Simulation summary

HSE06 on r2SCAN geometries run on non-crystalline InGaZnO₄, In atom (bonded to 6 O; 2.85 Å from the defect) at interstitial H (charge +1; as a hydroxyl; nearest metals In at 2.6 Å, In at 2.6 Å, In at 2.8 Å, Ga at 3.3 Å and In at 3.3 Å) (remark: such values missed their lab check, which had only other elements; a learned potential made the glass) finished: nuclear quadrupole interaction constant C_Q(¹¹⁵In) = 231 MHz
HSE run on oxygen vacancy (V_O) close to the interface between amorphous Al₂O₃ and amorphous SiO₂, d = 4.4 Å from interface 1 into a-Al₂O₃, local coordination 3 × Al (remark: one site in one model; a metastable level; the glass itself may hold the carrier; this method missed its lab check; includes rebonding) finished: Franck–Condon (vertical) transition level from charge -2 to -1, above Ev of a-Al₂O₃ = 3.29 eV, lattice relaxation energy following the vertical -2 → -1 transition = 1.92 eV, ΔQ between the relaxed geometries of charge states -1 and -2 = 14.9 amu^½ Å
r2SCAN+rVV10 run on Si-doped polar orthorhombic (Pca2_1) ZrO₂ with Si on 6.25% of the cation sites and uncompensated vacancies on 1.56% of the O sites, zero pressure, single Zr₃₀Si₂O₆₃ SQS realization, lowest switching path found with all atoms free to move independently, 32 f.u. (remark: not checked against measurements; the saddle is unconfirmed; a path that begins at a vacancy wasn't tried) finished: energy barrier for polarization reversal = 95.8 meV per formula unit
r2SCAN+rVV10 run on silicon (110) surface, fully hydrogen-terminated with one H per top Si atom, after adsorbing 9.6 H per nm², A = 1.25 nm² per surface cell (remark: a rebuilt layer, which a real surface needn't reach) finished: average Bader charge on added H atoms coordinated to 1 Si = -0.67 e, mean H-Si bond length for added H bonded to 1 Si = 1.488 Å
PBE0-D3(BJ) run on gaseous Mo(NEt2)4 finished: dipole moment μ = 0.00 D, energy of the highest-lying occupied molecular orbital = -3.87 eV, calculated HOMO-LUMO energy gap = 3.61 eV, zero-point energy (ZPE) = 1457.5 kJ mol⁻¹, absolute entropy at 298 K (standard state) = 782 J/(mol K), wavenumber of the strongest IR-active mode in the harmonic approximation = 3124 cm⁻¹
rev-vdW-DF2//r2SCAN+rVV10 run on GaCl3 adsorbed on α-quartz SiO2(0001) with 9.7 geminal silanols per nm², coverage 0.70 per nm², intact (remark: the same calculation in r2SCAN+rVV10 missed its lab check; counts from the monomer, though the vapour can be largely dimers) finished: adsorption energy, negative when adsorption is favourable = -1.01 eV
HSE06 on r2SCAN geometries run on amorphous multicomponent oxide with In, Ga and Zn cations in a mole ratio of 5:1:3, O atom (bonded to 4 In at 2.14 to 2.27 Å), pristine, quenched model 3 (remark: such values missed their lab check; a learned potential made the glass) finished: oxygen-17 quadrupolar coupling C_Q = 0.53 MHz
r²SCAN run on antipolar ZrO₂ (orthorhombic, Pbca, No. 61) with site occupancies of 12.5% Al (cation) and 6.25% F (anion), zero stress, one Zr₂₈Al₄O₆₀F₄ special quasirandom structure (SQS) (remark: not checked against measurements) finished: smallest of the three pseudocubic lattice parameters = 5.037 Å, intermediate edge length of the pseudocubic cell = 5.078 Å, max(apc, bpc, cpc) = 5.249 Å
r²SCAN run on amorphous In-Zn oxide (In:Zn = 1:3), Zn atom (bonded to 3 O; to 4 O without the defect; 2.13 Å from the defect) at an O vacancy holding one H (charge -1; as H on metal; the missing O was bonded to 1 In and 3 Zn; nearest metals In at 1.4 Å, Zn at 1.8 Å, Zn at 2.1 Å, Zn at 2.7 Å and Zn at 3.3 Å) (remark: such values missed their lab check; a learned potential made the glass; it may ionize in a larger cell; metals trap two of the electrons, and in HSE06 such forms are almost never as stable as charge +1) finished: zinc-67 quadrupolar coupling C_Q = 28.3 MHz, electric-field-gradient (EFG) asymmetry η = 0.57
RPBE//rev-vdW-DF2 run on Ta(CH₃O)(NH)*-to-Ta(CH₃OH)N* step on an ε-TaN(10-11) slab terminated by N atoms (remark: this method puts whole depositions too far uphill) finished: reaction energy for separately adsorbed reactants and products = 1.49 eV
RPBE//rev-vdW-DF2 run on CH₃CH₂CH₃* → CH₃CH₂CH₂* + H* on Ru(10-11) finished: apparent activation barrier, referenced to the gas-phase reactant = 1.01 eV
vdW-DF2 run on AlMe2(OiPr) adsorbed on TiN(111), with a full layer of NH in the places of the next N, molecularly adsorbed at 1.08 per nm² (remark: not checked against measurements; an idealized termination; counts from the monomer, though the vapour can be largely dimers) finished: adsorption energy, negative when adsorption is favourable = -0.80 eV